Simulation summary

Ca₂LaC₂ [R-3m], with the lattice vectors of Ca₂LaN₂ by r2SCAN+D3(BJ) -> frequency of the lowest Γ-point optical mode (negative values denote imaginary frequencies) -52.83 1/cm
Zn₂SiO₄ [Imma] by PBEsol -> frequency of the lowest Γ-point optical mode (negative values denote imaginary frequencies) 95.92 1/cm
K₂PbSnBi₂ [P3m1] by PBEsol+D3(BJ) -> frequency of the lowest Γ-point optical mode (negative values denote imaginary frequencies) 30.71 1/cm
HgZn₄S₄Te [R3m] by PET-MAD-S 1.6+D3(BJ) (machine-learned potential) -> frequency of the lowest Γ-point optical mode (negative values denote imaginary frequencies) 25.64 1/cm, direction-averaged lattice contribution to the thermal conductivity at 300 K 2.344 W/m·K, lattice thermal conductivity κ⊥ (normal to c) at 300 K 3.188 W/m·K, lattice thermal conductivity κL along c at 300 K 0.654 W/m·K, κl,avg (300 K, no isotope scattering) 2.423 W/m·K
KTlGeCl₆ [F-43m] by LDA+SOC -> frequency of the lowest Γ-point optical mode (negative values denote imaginary frequencies) 21.59 1/cm
NaRuF₆ [R-3], (0001) biaxial strain, ε = -0.5% by r²SCAN -> frequency of the lowest Γ-point optical mode (negative values denote imaginary frequencies) 83.79 1/cm
CaAg₄Sb₂ [R-3m] by PET-OMAD-S (machine-learned potential) -> frequency of the lowest Γ-point optical mode (negative values denote imaginary frequencies) 50.34 1/cm
In₂Ga₂AlAs₅ [I-4m2] by PET-OMat-S (machine-learned potential) -> frequency of the lowest Γ-point optical mode (negative values denote imaginary frequencies) 46.10 1/cm
Zn₂MgAl₂ [I4/mmm] by PET-MAD-S 1.6 (machine-learned potential) -> frequency of the lowest Γ-point optical mode (negative values denote imaginary frequencies) 110.0 1/cm
Na₄BaP₂ [R-3m] by r²SCAN -> frequency of the lowest Γ-point optical mode (negative values denote imaginary frequencies) 66.35 1/cm
CH₄ [I-43m] by HSE06+D3 (remark: doubtful: two programs disagree under rVV10) -> frequency of the lowest Γ-point optical mode (negative values denote imaginary frequencies) 149.2 1/cm
Nb2V3Fe [R-3m] by SevenNet-l3i5 (machine-learned potential) -> frequency of the lowest Γ-point optical mode (negative values denote imaginary frequencies) 98.89 1/cm